compound	space group	case	theory	ionisation energy [eV]
ZnGa<sub>2</sub>SiAs<sub>4</sub>	No. 121	(102) facet	r2SCAN meta-GGA	5.22
barium nickel oxide (BaNiO₂)	#63	(010) surface plane, spin polarisation off	r²SCAN+U	2.13
BaLa<sub>2</sub>GeSe<sub>2</sub>	No. 164	(01-12) facet	r2SCAN meta-GGA	3.21
KMn<sub>2</sub>FeO<sub>6</sub>	No. 63	(001) facet	r²SCAN+U	3.47